## solid C8H18Ge2 (SMILES [CH3][Ge]([CH3])([CH3])[C]#[C][Ge]([CH3])([CH3])[CH3]), hypothetical molecular crystal, P21/c, primitive cell containing 2 f.u., structure prototype: the Si analog
PBE0-D4//rev-vdW-DF2 results
remark: the same calculation in rev-vdW-DF2 missed its lab check on differences between like compounds
static-lattice sublimation energy: 80.8 kJ/mol
ΔH$_{subl}$ at T = 298 K: 74.3 kJ/mol
dispersion component (D4) of the static energy of sublimation: 85.1 kJ/mol